Simulation summary

Within PBEsol, a neutral Mg-on-Ni antisite in MgNi$_4$As$_2$ (#136) (28-atom cell, from the pure elements) is found to have an E$_{form}$ of 0.47 eV.

A neutral N monovacancy (next to 1 Nb and 5 Ti) in HfTi$_4$NbN$_6$ (#6) (24-atom cell, from the pure elements) was studied in PET-MAD-S 1.6 (machine-learned potential), where its E$_{form}$ equals 2.48 eV.

A neutral Ag monovacancy in Sc$_2$PdAg (#225) (32-atom cell, from the pure elements) was studied in MS-B86bl (remark: doubtful: it includes the strain energy of another functional's geometry), where its E$_{form}$ equals 1.09 eV.

A neutral O monovacancy in Ba$_2$CaBiO$_6$ (#148) (30-atom cell, from the pure elements) was studied in WC (remark: doubtful: it includes the strain energy of another functional's geometry), where its E$_{form}$ equals -0.42 eV.

A neutral C interstitial in Mg$_4$SnSb (#123) (48-atom cell, from the pure elements) was studied in HSE06 (remark: doubtful: it includes the strain energy of another functional's geometry), where its E$_{form}$ equals 1.06 eV.

Within HSE06, a neutral Si monovacancy (9-fold site) in La$_2$PtSi$_2$ (#12) (30-atom cell, from the pure elements) (remark: doubtful: it includes the strain energy of another functional's geometry) is found to have an E$_{form}$ of 2.38 eV.

Within optB88-vdW, a neutral Te vacancy (site 3 of 7) in CdZn7SeTe7 (Pm) (32-atom cell, from the pure elements) (remark: doubtful: it includes the strain energy of another functional's geometry) is found to have an E$_{form}$ of 2.85 eV.

Within PBEsol, a neutral Mg monovacancy in MgZr$_3$Ti$_2$ (#123) (24-atom cell, from the pure elements) is found to have an E$_{form}$ of 1.76 eV.